* stillwellite-type BaBAsO5, neutral B self-interstitial (B_i), 24-atom cell, chemical potentials of the pure elements: MACE-MPA-0 (machine-learned potential) E_form -0.55 eV
* Ga7N2P2As3 (No. 1), neutral Ga vacancy (V_Ga) (site 4 of 7), 28-atom cell, chemical potentials of the pure elements: r2SCAN+SOC (remark: doubtful: it includes the strain energy of another functional's geometry) E_form 3.17 eV
* HfPt4Se10 (P-3m1), neutral Se interstitial, 45-atom cell, from the pure elements: r2SCAN+D3(BJ) E_form 1.41 eV
* Pt4SSe5Te2 (No. 1), neutral Pt vacancy (V_Pt) (site 1 of 4), 24-atom cell, chemical potentials of the pure elements: r2SCAN meta-GGA (remark: doubtful: it includes the strain energy of another functional's geometry) E_form 2.73 eV
* CaY3Si8 (No. 115), neutral Y vacancy (V_Y) (site 1 of 2), 24-atom cell, chemical potentials of the pure elements: SevenNet-l3i5 (machine-learned potential) (remark: doubtful: it relaxed to a cell whose proportions differ from the given one's by over 8%) E_form 2.96 eV
* MgCd2HgS4 (Pm), neutral Mg vacancy, 32-atom cell, from the pure elements: HSE06 hybrid DFT (remark: doubtful: it includes the strain energy of another functional's geometry) E_form 6.92 eV
* ScAgZn2 (No. 216), neutral Sc vacancy (V_Sc), 32-atom cell, chemical potentials of the pure elements: r2SCAN+SOC (remark: doubtful: it includes the strain energy of another functional's geometry) E_form 0.82 eV
* Hf3Zr3Nb2N8 (No. 12), neutral N vacancy (V_N) (site 3 of 4), 48-atom cell, chemical potentials of the pure elements: HSE06 hybrid DFT (remark: doubtful: it includes the strain energy of another functional's geometry) E_form 3.43 eV